{"formula": "InGaZnO4", "sg": "P2/m", "case": "W on In's site next to Zn on Ga's site, with its cations ordered, in its lowest form at each charge", "xc": "DFT-r2SCAN", "remark": "the supercell may bias an open shell's anisotropy; not checked against measurements", "lowest principal value of the force dipole tensor at defect charge q = 0 (positive when it dilates the crystal) [eV]": -0.9, "intermediate eigenvalue of the elastic dipole tensor in charge state 0 (positive for lattice expansion) [eV]": 0.3, "maximum eigenvalue of the elastic dipole tensor P_ij for q = 0 (positive = expansive) [eV]": 1.3}
{"formula": "aqueous-phase reaction [Co(C₂H₇NO)(H₂O)₄]²⁺ + C₂H₇NO → [Co(C₂H₇NO)₂(H₂O)₂]²⁺ + 2 H₂O", "case": "ligand, in any protonation state: ethanolamine", "xc": "PBE0-D3(BJ)/SMD//B3LYP-D4 with 12 explicit outer waters", "remark": "the same calculation in ωB97M-V/SMD missed its lab check; the method's mean absolute error on like measurements is 2.2 log units", "log10 of the stability constant at 25 °C": 6.1}
{"formula": "w-AlN:Er with Er at 8.33% of cation sites", "case": "zero pressure, single Al₄₄Er₄N₄₈ SQS realization, lowest switching path found with all atoms free to move independently, 48 f.u.", "xc": "DFT (LDA)", "remark": "not checked against measurements", "ΔE_sw (switching barrier) [meV per formula unit]": 76.6}
{"formula": "the aqueous conversion of [In(SO3)(H2O)5]⁺ (pentagonal bipyramidal, singlet, ligand bound by 2 O) to [In(HSO3)(OH)(H2O)4]⁺ (octahedral, singlet, ligand bound by 1 O, protonated at O)", "case": "balanced by liquid water; ligand, in any protonation state: sulfite", "xc": "LC-ωPBE-D3(BJ)/SMD//B3LYP-D4 with no outer waters", "remark": "not checked against measurements", "standard free energy change ΔG° at 25 °C [kJ mol⁻¹]": 11.9}
{"formula": "C₂F₅ + H⁺ + 2e⁻ channel in the electron ionization of gas-phase C₂HF₅", "case": "parent molecule: pentafluoroethane", "xc": "ωB97M-V//ωB97X-D3(BJ)", "thermodynamic threshold (T = 0 K) [eV]": 17.82}
{"formula": "lead zirconate titanate 50/50 (Pb₂ZrTiO₆)", "sg": "R3m", "case": "interstitial As (Asᵢ)", "xc": "DD-RSH-CAM", "remark": "the guest may have taken a host atom's site", "nearest-neighbor As-Ti distance (charge state -3) [angstrom]": 2.47}
{"formula": "elemental ruthenium (Ru)", "sg": "Fm-3m", "case": "Ti solute atom at an Ru lattice site, coherent TB on (111),", "xc": "PBEsol on r2SCAN geometries", "remark": "not checked against measurements", "E_seg at the site nearest the fault plane, negative for binding [eV]": 0.003, "E_seg at the most stable site near the fault, negative for binding [eV]": -0.075}
{"formula": "BaRhIn2", "sg": "Cmcm", "case": "r2SCAN structure, axes a < c < b", "xc": "LAK", "Sharvin conductance per unit area through the (111) plane [×10¹⁵ S/m²]": 0.400}
{"formula": "ion-pair production in the gas phase (e + BBrI₂ → BBrI⁺ + I⁻ + e)", "xc": "B2GP-PLYP-D3(BJ)//ωB97X-D3(BJ)", "remark": "not checked against measurements", "thermodynamic threshold (T = 0 K) [eV]": 7.32}
{"formula": "reaction TaCl5(g) + 2 SiCl4(g) + 13/2 H2(g) → TaSi2(s) + 13 HCl(g)", "xc": "optB88-vdW//rev-vdW-DF2", "remark": "this method missed its lab check, putting depositions too far uphill", "reaction energy (electronic) [eV]": 9.44, "Gibbs free energy change at 200 °C for gaseous reactants and products each at 1 bar [eV]": 6.82, "Gibbs free energy change at 300 °C for gaseous reactants and products each at 1 bar [eV]": 6.27, "Gibbs free energy change at 400 °C for gaseous reactants and products each at 1 bar [eV]": 5.72}
{"formula": "an isolated pair of neutral Sr and Ir atoms", "case": "lowest electronic state found, relative to the separate atoms", "xc": "scalar-relativistic LDA", "remark": "not checked against measurements; lacks spin-orbit coupling, which matters here", "interatomic potential energy U(r) at r = 1.8 Å [eV]": -0.527, "interatomic potential energy U(r) at r = 2 Å [eV]": -3.110, "interatomic potential energy U(r) at r = 2.2 Å [eV]": -3.964}
{"formula": "dimer-reconstructed Si(100)-(2×1) surface with each dimer atom capped by one I", "case": "etch step (*Si)2(*SiI)SiI + HI(g) → (*Si)2SiI2 + *SiHI (HI breaking the Si-Si dimer bond), 1.18 nm² slab cell", "xc": "HSE06-D3(BJ)//r2SCAN+rVV10", "remark": "not checked against measurements; includes the strain of a crowded layer", "pre-reaction adsorption energy, negative for a bound state [eV]": -0.30, "reaction energy with the separated reactants as the zero of energy [eV]": 1.17}